Calculated properties

- amorphous Si36O75H6 cell representing SiO2 with one OH per six silicon atoms, reaction Si-O + H2 → Si-H + H-O of one molecule with one Si-O bond, attack on Si bonded to 4 O, cleaving one typical 1.62 Å bond to O that bridges 2 Si at 131°: PBE0-D3(BJ) on r2SCAN+rVV10 geometries (remark: the same calculation in r2SCAN+rVV10 missed its lab check on reaction energies; the glass is a bond-switching model) reaction energy (from the free gas and the empty glass, negative if favourable) 1.29 eV
- amorphous Si3N4, surface groups: 4.3 NH2/nm² + 4.3 NH/nm², reaction N-H* + Hf(NO3)4 → N-Hf(NO3)3* + HNO3, A = 1.16 nm² per cell: rev-vdW-DF2//r2SCAN+rVV10 (remark: not checked against measurements; its edge-sharing tetrahedra may be unusually reactive; one patch of a glass that a learned potential made; the slab has a lower form) reaction energy (from the separated reactants to the adsorbed products) -0.64 eV, reaction energy (from the separated reactants to the separated products) -0.24 eV, desorption energy of the gaseous product 0.40 eV
- the reaction cyclo[C(CHCH)CHCHCHCHCH]* + O* → cyclo[C(CHC)CHCHCHCHCH]* + OH* on Ru(10-15): optB88-vdW//rev-vdW-DF2 (remark: not checked against measurements) reaction energy (each species adsorbed separately) -0.05 eV
- SiI(CH3)3* dissociation into SiI(CH3)2* and CH3* on Cu(111): RPBE//rev-vdW-DF2 (remark: not checked against measurements; an adsorbate has partly split) reaction energy (each species adsorbed separately) 0.85 eV
- decomposition of surface-bound CCCC to surface CCC and a C adatom on Si-terminated tetragonal WSi2(112): RPBE//rev-vdW-DF2 (remark: not checked against measurements; the surface itself rearranges) reaction energy (each species adsorbed separately) 0.14 eV
- NH2-terminated α-cristobalite SiO2(101) (4.9 NH2/nm²), reaction BuSH → SBu* + H* (by S-H scission, opening one of the surface's Si-O bonds; BuSH = butanethiol), A = 1.63 nm² per cell: ωB97M-V//r2SCAN+rVV10 (remark: not checked against measurements; the slab has a lower form; the surface is metastable, as it has a lower form) reaction energy (from the separated reactants to the adsorbed products) 1.19 eV
- the reaction Rh(Cp)* → Rh(cyclo[CCHCHCHCH])* + H* on Rh(111): r2SCAN+rVV10//rev-vdW-DF2 (remark: this method puts whole depositions too far uphill; the slab's lower magnetic state isn't used) reaction energy (each species adsorbed separately) -0.23 eV
- the reaction CO* → C* + O* on Si-terminated MnP-type RhSi(011) (axes b < a < c): RPBE//rev-vdW-DF2 (remark: not checked against measurements) reaction energy (each species adsorbed separately) 1.65 eV
- reaction cyclo[C(CH2CH3)CH2CH2CHCH]* → EtCpH* + H* on Ni(111), EtCpH: 1-ethylcyclopentadiene: RPBE//rev-vdW-DF2 (remark: not checked against measurements) reaction energy (each species adsorbed separately) -0.08 eV
- amorphous Al2O3 surface bearing 7.2 OH groups per nm², reaction MoCl5 → MoCl4* + Cl* at a full inhibitor layer of methanethiol (bound by MeSH + OH* → CH3S* + H2O; 4.5 per nm²), A = 1.11 nm² per cell: optB88-vdW//r2SCAN+rVV10 (remark: not checked against measurements; in the adsorbed product the ligand only bridges to the surface; one patch of a glass that a learned potential made; the slab has a lower form) reaction energy (from the separated reactants to the adsorbed products) 0.40 eV
- amorphous HfO2 surface bearing 6.7 OH groups per nm², reaction O-H* + HfCp(NMe2)3 → O-Hf(C5H5)(NMe2)2* + HNMe2 (HfCp(NMe2)3 = (cyclopentadienyl)tris(dimethylamido)hafnium) at a full inhibitor layer of acetylacetone (enol) (bound by Hacac + OH* → C5H7O2* + H2O; 3.3 per nm²), A = 1.19 nm² per cell: rev-vdW-DF2//r2SCAN+rVV10 (remark: not checked against measurements; a surface atom is drawn up, over an unknown barrier; one patch of a glass that a learned potential made) reaction energy (from the separated reactants to the adsorbed products) 0.66 eV, reaction energy (from the separated reactants to the separated products) 0.74 eV
- amorphous Ta2O5 with 4.7 OH per nm², reaction Ru(tmm)(CO)3 → Ru(tmm)(CO)2* + CO (Ru(tmm)(CO)3 = tricarbonyl(trimethylenemethane)ruthenium) at a full inhibitor layer of acetic acid (bound by AcOH + OH* → C2H3O2* + H2O; 3.9 per nm²), 1.27 nm² cell: r2SCAN+rVV10 (remark: not checked against measurements; one patch of a glass that a learned potential made; the reference layer relaxed to a lower form; the slab has a lower form) reaction energy (from the separated reactants to the adsorbed products) 0.48 eV
- the reaction HI* + O* → OH* + I* on Al-terminated Al3Ti(110): RPBE//rev-vdW-DF2 (remark: not checked against measurements) reaction energy (each species adsorbed separately) -0.85 eV
- the reaction C2H2* → CHC* + H* on Hf/N-terminated HfN(100): r2SCAN+rVV10//rev-vdW-DF2 (remark: not checked against measurements; the program warned about an electronic state) reaction energy (each species adsorbed separately) -0.08 eV
- CH2CCC* → CH2C* + C2* on Ni/Si-terminated NiSi(111): RPBE//rev-vdW-DF2 (remark: not checked against measurements) reaction energy (each species adsorbed separately) 0.43 eV
- Ag(111) with 3.5 Cl/nm² on the terrace, etch step *AgCl + *Cl → AgCl2(g) (the Ag is an adatom, and takes Cl from the terrace), surface area of 1.15 nm² per cell: rev-vdW-DF2//r2SCAN+rVV10 (remark: not checked against measurements) reaction energy (to the adsorbed product in its lowest form found) -0.33 eV
- C2H5* → C2H4* + H* on Al-terminated θ-CuAl2(001) with 10.9 N/nm² preadsorbed, in-plane cell area 1.46 nm²: RPBE//rev-vdW-DF2 (remark: not checked against measurements; the surface itself rearranges; may include a further rebuilding of the surface) reaction energy (each species adsorbed separately) 1.37 eV
- otherwise H-covered Si(001)-2×1, with one Sb atom just under the site, reaction Cl* + H* → HCl(g) (recombinative desorption) at neighbouring atoms of two dimers in one row (Si-Cl and Si-H), 2.36 nm² cell: r2SCAN+rVV10 (remark: not checked against measurements; its electronic state is in doubt) reaction energy (to the separated products) 2.09 eV, desorption energy of the gaseous product 0.12 eV
- otherwise H-covered Si(001)-2×1, with its top three layers of Ge, reaction Cl* + H* → HCl(g) (recombinative desorption; both atoms leave one Ge atom) with both atoms from the first of two neighbouring top atoms that aren't dimerised (GeH-Cl and GeH-H), 2.36 nm² cell: r2SCAN+rVV10 (remark: not checked against measurements) reaction energy (to the separated products) 1.41 eV, reaction energy (to the adsorbed products, before desorption) 1.20 eV, desorption energy of the gaseous product 0.21 eV
- the reaction Ni(PF3)* → Ni* + PF3* on Ni-terminated δ-Ni2Si(100) (axes b < a < c): r2SCAN+rVV10//rev-vdW-DF2 (remark: this method puts whole depositions too far uphill) reaction energy (each species adsorbed separately) 0.00 eV
- amorphous TiO2 surface bearing 4.1 OH groups per nm², reaction O-H* + TiCl4 → O-TiCl3* + HCl, A = 1.46 nm² per cell: HSE06-D3(BJ)//r2SCAN+rVV10 (remark: not checked against measurements; one patch of a glass that a learned potential made) reaction energy (from the separated reactants to the adsorbed products) -1.52 eV, reaction energy (from the separated reactants to the separated products) -1.06 eV, desorption energy of the gaseous product 0.46 eV
- otherwise H-passivated 4H-SiC(0001) surface with bilayer-high steps, reaction Br* + H* → HBr(g) (recombinative desorption) at two neighbouring atoms of a step's edge (C-Br and C-H), A = 2.62 nm² per surface cell: RPBE//r2SCAN+rVV10 (remark: not checked against measurements) reaction energy (to the separated products) 2.51 eV
- (CH3)3CNH* → (CH3)3CN* + H* on the Mo/N-terminated β-Mo2N(001) surface: rev-vdW-DF2 (remark: not checked against measurements) reaction energy (each species adsorbed separately) -0.33 eV
- the reaction CH3OH* → CH3O* + H* on Al/Ir-terminated IrAl(110): optB88-vdW//rev-vdW-DF2 (remark: not checked against measurements) reaction energy (each species adsorbed separately) -0.69 eV
- bare W(110), reaction Mo(NtBu)2(NMe2)2 → Mo(NtBu)2(NMe2)* + NMe2* (Mo(NtBu)2(NMe2)2 = bis(tert-butylimido)bis(dimethylamido)molybdenum) at a full inhibitor layer of (dimethylamino)trimethylsilane (bound by SiMe3(NMe2) → SiC5H14N* + ½ H2; 2.0 per nm²), 1.48 nm² cell: rev-vdW-DF2//r2SCAN+rVV10 (remark: not checked against measurements; a product has no bond to the surface, and might desorb; the inhibitors move aside, over an unknown barrier) reaction energy (from the separated reactants to the adsorbed products) 0.43 eV
- reaction RuI3* → RuI2* + I* on Ru/Si-terminated CsCl-type RuSi(110): rev-vdW-DF2 (remark: this method puts whole depositions too far uphill) reaction energy (each species adsorbed separately) 0.01 eV
- bare Mo(110), reaction SiMe3Cl → SiC3H9* + Cl* (SiMe3Cl = chlorotrimethylsilane), 1.12 nm² cell: RPBE//r2SCAN+rVV10 (remark: not checked against measurements) reaction energy (from the separated reactants to the adsorbed products, with the surface annealed) -0.82 eV
- reaction Mo((CH3)3CN)* → Mo* + (CH3)3CN* on Si-terminated tetragonal MoSi2(112): rev-vdW-DF2 (remark: this method puts whole depositions too far uphill) reaction energy (each species adsorbed separately) 0.26 eV
- hydrogenated amorphous silicon, with 10% H (modelled as H12Si108), reaction Si-H + H2O → Si-OH + H2 of one molecule with one Si-H bond, at one 1.49 Å bond picked as typical, with the attacked Si bonded to H at 1.49, H at 1.49, Si at 2.30 and Si at 2.30 Å, and the leaving H to 1 Si: r2SCAN+rVV10 (remark: this method missed its lab check on reaction energies; a learned potential made the glass; some cells of the glass have a lower form) reaction energy (from the free gas and the empty glass, with the by-product removed to the gas, negative if favourable) -0.52 eV
- formation of cyclo[CH2CH2CH2CH2CH2CH2CHCH]* and H* from cyclo[CH2CH2CH2CH2CH2CH2CH2CH]* on the Ir(111) facet: r2SCAN+rVV10//rev-vdW-DF2 (remark: not checked against measurements) reaction energy (each species adsorbed separately) -0.51 eV
- organosilicate glass (SiCOH) with two methyl groups to three Si (modelled as Si27C18O45H54), reaction Si-O + H2 → Si-H + H-O of one molecule with one Si-O bond, at one 1.64 Å bond picked for a low transition state, with the attacked Si bonded to 3 O and 1 C, and the leaving O to 2 Si at an angle of 127° to the bond: r2SCAN on r2SCAN+rVV10 geometries (remark: the same calculation in r2SCAN+rVV10 missed its lab check on reaction energies; the glass is a bond-switching model) reaction energy (from the free gas and the empty glass, negative if favourable) 1.15 eV
- C2H5* → CH3* + CH2* on Si/Ti-terminated Ti5Si3(0001): optB88-vdW//rev-vdW-DF2 (remark: not checked against measurements; the program warned about an electronic state; its magnetic state may differ from rev-vdW-DF2's) reaction energy (each species adsorbed separately) -0.53 eV